Calculated properties

| Compound | Symmetry | System | Theory | Result |
|---|---|---|---|---|
| LuAlO3 | R32 | - | GGA-PBE | calculated smallest direct gap 4.551 eV |
| CoZn3O4 | Pm | - | HSE | largest spin moment on one atom 2.459 μB |
| MgZnSn4O10 | Amm2 | +2% biaxial strain in the (001) plane | GGA-PBEsol | energy relative to the unstrained cell 7.568 meV/atom; mean in-plane stress, positive in tension 4.743 GPa |
| InAl3N4 | P3m1 | +2% biaxial strain in (0001), no Poisson relaxation | GGA-PBEsol | mean distance to the nearest neighbour 1.931 Å; shortest distance from Al to its first shell of neighbours 1.890 Å; longest distance from Al to its first shell of neighbours 1.970 Å |